Calculated properties

Interstitial Ni in WO<sub>3</sub> (P2<sub>1</sub>/c) was studied in DD-RSH-CAM, where its distance between Ni and its nearest neighbor O in the +4 charge state equals 2.11 Å, its distance between Ni and its nearest neighbor O in the +3 charge state equals 1.79 Å, its distance between Ni and its nearest neighbor O in the +2 charge state equals 2.06 Å and its distance between Ni and its nearest neighbor O in the 0 charge state equals 2.05 Å.